When H2S on pristine hexagonal wurtzite ZnO(10-10) (coverage 0.75 per nm², reacted: split into SH (on Zn) and H (on O), 1 S-H bond opened) is calculated with r2SCAN+rVV10, the shortest S-Zn bond length between adsorbate and surface is 2.35 Å and the shortest H-O bond length between adsorbate and surface is 0.96 Å.